Calculated properties

W7Mo [C2/m] by PBEsol -> atomic volume 15.6 A^3/atom
In₂SeS [Pmn2₁, no. 31] by PBE -> atomic volume 27.4 A^3/atom